Calculated properties

[LAK] hexagonal AuAgCs2Te2 [P-6m2]: energy of formation = -0.83 eV/atom
[RPA@r2SCAN] cubic PtRuZrSc [F-43m]: energy of formation = -0.86 eV/atom
[WC] cubic CuPtTiMg [F-43m]: energy of formation = -0.52 eV/atom
[vdW-DF-cx] tetragonal SnZn2In3 [P4/mmm] (remark: doubtful: it includes the strain energy of another functional's geometry): energy of formation = 0.08 eV/atom
[rVV10] ScAlSb2S6 [R3m]: energy of formation = -0.93 eV/atom
[r2SCAN meta-GGA] rhombohedral BiZnK4Sb [R3m]: energy of formation = -0.52 eV/atom
[mBEEF] Hf2GaC [P63/mmc]: energy of formation = -0.84 eV/atom
[r2SCAN+D3(BJ)] VTeCl [C2/m]: energy of formation = -0.87 eV/atom
[GGA-PBEsol] Sr3CaS4 [P4/mmm]: energy of formation = -2.20 eV/atom
[optB86b-vdW] tetragonal Ag2BaO2 [I41/amd] (remark: doubtful: it includes the strain energy of another functional's geometry): energy of formation = -1.30 eV/atom
[SCAN] orthorhombic ordered Hf0.25Zr1.75Si [Amm2] (remark: doubtful: it includes the strain energy of another functional's geometry): energy of formation = -0.81 eV/atom
[mBEEF] trigonal Ru4TaCN4 [P3m1] (remark: doubtful: it includes the strain energy of another functional's geometry): energy of formation = 0.43 eV/atom
[HSE06 hybrid DFT] monoclinic Al2Cu2Te3S [C2]: energy of formation = -0.60 eV/atom
[r2SCAN meta-GGA] hexagonal GaPdBa [P-6m2]: energy of formation = -0.64 eV/atom
[GGA-PBEsol] tetragonal Cu4NiPd [P4/mmm]: energy of formation = -0.02 eV/atom
[rVV10] hexagonal Al3CuHf3Si2 [P-62m]: energy of formation = -0.47 eV/atom